Calculated properties

1. rutile titania, Mo(Ti) center, charge +1, spin 1/2, about Cs symmetry, nucleus: Ti with 6 O at 1.91 to 2.02 Å, 2.99 Å from the atom with the most spin, mean of 2 alike: DD-PBE0 on HSE06 geometries (remark: hardly checked against measurements for such a metal; its structure isn't quite that of the measured centre) isotropic ⁴⁷Ti hyperfine coupling a -9.25 MHz, axial ⁴⁷Ti hyperfine coupling b (A∥ = a + 2b) 0.23 MHz